First-principles data

MgSnZn₄O₆ [P3m1] by GGA-PBE → density 5.197 g/cm³, mean distance to the nearest neighbour 2.025 Å, lattice constant a 3.324 Å, lattice constant c 16.72 Å, mean distance from the Sn site to its 4 nearest neighbours 2.343 Å
Cu₃GeTe [Pmmm] by SCAN → computed band gap 0.00 eV
ordered Ge₀.₅Si₀.₅O₂ [C2], +3% biaxial strain parallel to (010), zero out-of-plane strain by HSE → computed smallest direct gap 5.389 eV
In [Im-3m], under 1 GPa pressure by GGA-PBEsol → density of states within about 0.4 eV of the Fermi level 0.447 states/eV per atom, enthalpy relative to the Pm-3m structure -84.40 meV/atom
NiCu [P-6m2] by GGA-PBEsol (remark: doubtful) → density of states within about 0.2 eV of the Fermi level 0.834 states/eV per atom
Ag₄NBr [P-43m] by revPBE → elastic constant C11 27.96 GPa, elastic constant C12 30.04 GPa, elastic constant C44 0.72 GPa
Rb₃NbS₄ [I-42m], keeping the Rb₃NbSe₄ lattice by HSE06@PBE → computed band gap 3.64 eV
YLu₂ScO₆ [R3], biaxial ε_∥ = -1%, (11-20) plane by GGA-PBEsol (remark: doubtful) → hole mass (harmonic mean over directions) 1.202 m_e
Mg₃Zn₃Al₄N₈ [C2], -1.5% [010] uniaxial strain by GLLB-SC → computed smallest direct gap 3.638 eV
NiAs-type MoN by PET-MAD-S 1.6 (machine-learned potential) (remark: doubtful: it includes the strain energy of another functional's geometry) → formation energy -0.51 eV per atom [experiment: MoN (phase not stated): formation enthalpy = -17 kcal/mol]
MnZnO₂ [P3m1], biaxial ε_∥ = -1.5%, (0001) plane by GGA-PBEsol → volume 12.3 Å³ per atom
LaYNb₂O₈ [P2], biaxial ε_∥ = +1.5%, (100) plane by r²SCAN → hole mass (harmonic mean over directions) 2.007 m_e, energy relative to the unstrained cell 4.098 meV/atom, mean in-plane stress, positive in tension 3.563 GPa
MnCoTi2O6 [R3] by GGA-PBEsol (remark: not the ground state) → net magnetic moment 0.40 μB per atom
Mg₂ReB₆ [P6/mmm] by PET-OMat-S (machine-learned potential) → bulk modulus 184 GPa
WSnS4 [Pmma], +1% uniaxial strain along [010], other dimensions held by PBE+D3(BJ) → mean distance to the nearest neighbour 2.445 Å, shortest distance from S to its first shell of neighbours 2.359 Å, longest distance from S to its first shell of neighbours 2.439 Å
HfZr₂O₆ [C2], +2.4% [100] uniaxial strain by r²SCAN+rVV10 (remark: doubtful) → hole mass (harmonic mean over directions) 2.174 m_e